Calculated properties

ordered MoReS3.5Se0.5 (P3m1); HSE12s+SOC; electronic DOS in a window of about ±0.4 eV centered on the Fermi energy 0.308 states/eV per atom
NiO4V (Imma); DFT-r2SCAN; largest Ni–ligand distance in the first coordination shell 2.083 Å
SrMgLi2Ga2 (P-3m1); DFT (LDA); electronic DOS in a window of about ±0.2 eV centered on the Fermi energy 0.474 states/eV per atom
AlF6K2 (P-3m1), under 15 GPa pressure; BEEF-vdW (remark: doubtful: the average over energy may be far from the value at the Fermi level itself, and can even change the other way); electronic DOS in a window of about ±0.2 eV centered on the Fermi energy 1.347 states/eV per atom
BaBr6Ni (R-3m); DFT-r2SCAN; electronic DOS in a window of about ±0.2 eV centered on the Fermi energy 0.311 states/eV per atom
CdKRbTe (F-43m); PET-MAD-S 1.6 (machine-learned potential) (remark: without LO-TO splitting); highest Γ-point phonon frequency 100 cm^-1
Pd3Sc2Y (P4/mmm), -0.8% (001) biaxial strain; PET-MAD-S 1.6 (machine-learned potential); E_strain 1.108 meV per atom; half-trace of the in-plane stress tensor (compression negative) -1.169 GPa
FeMn2Ni2Pd (P3m1); PET-OMat-S (machine-learned potential); minimum optical phonon frequency ω_min at the Γ point (imaginary modes negative) 103.2 cm^-1
Cl8Hg2PdTl2 (C2/m); DD-r2SCANH; calculated minimum direct band gap 4.003 eV
Mo2NbSe4Te2 (P-6m2), +0.8% axial strain in the [11-20] direction; TM; magnetization M 0.07 Bohr magnetons per atom
ordered CoAl0.5In0.5O4 (P-1), using the Ir2AlInO8 cell parameters; DFT-r2SCAN; mean distance to the closest neighbouring atom 1.914 Å; average distance from the Co site to its 6 nearest neighbors 1.913 Å
Pt3Al (Pm-3m), -1% biaxial strain in the (111) plane; HSEsol; electronic DOS in a window of about ±0.2 eV centered on the Fermi energy 0.500 states/eV per atom; average vF 5.270 10⁵ m/s
Ag2CdGeS2Se2 (Fmm2); evGW0@r2SCAN; calculated minimum direct band gap 1.094 eV
AlCo3U2 (P63/mmc); DFT-PBEsol (remark: without LO-TO splitting); highest Γ-point phonon frequency 423 cm^-1
ordered Na0.75Li0.25GaC (P-6m2); PET-OMAD-S (machine-learned potential); mean atomic volume 14.6 Å^3/atom
ordered In1.25Ga0.75NAs (R3m); DFT-PBEsol; electronic DOS in a window of about ±0.4 eV centered on the Fermi energy 0.111 states/eV per atom